Computed values

| formula | system | method | remark | d_min(Si–H) [Å] | longest Si-H bond distance [Å] | Si–Ni(surf) bond length [Å] | silicon–silicon bond length to the surface [Å] | height z (z = 0 at the top heavy atom of the adsorbate-free surface) [Å] |
|---|---|---|---|---|---|---|---|---|
| clean (010)-oriented NiSi surface (Pnma convention, b shorter than a and c) | Si atom (bonded to 2 H, and to 2 Ni and Si of the surface) of intact adsorbed SiH2, adsorbate coverage of 0.89 per nm² | r²SCAN+rVV10 | the thin slab distorts; the surface is metastable, as it has a lower form; at best metastable, as a reacted form is lower; a bond of the surface opens | 1.49 | 1.66 | 2.27 | 2.39 | 1.3 |